Compound & System & Theory & Remark & net Ru growth per cycle at 200 °C [atoms/nm²] & net Ru growth per cycle at 300 °C [atoms/nm²] \\
\hline
thermal ALD growth of Ru on Ru(0001) with Ru(C6H6)(η⁴-TMM) in the first half-cycle and HCOOH in the second & doses: 10 Pa for 2 s then 100 Pa for 10 s, with 5 s purges, tmm: trimethylenemethane & a mean-field microkinetic model on r²SCAN+rVV10//rev-vdW-DF2 (worse than guessing on published processes) & this model missed its lab check; the model has no sink for the precursor's carbon, so any that stays limits growth; no growth of Ru, with solid C favoured; that may be false, as this functional puts deposition too far uphill & 0.00 & 0.12 \\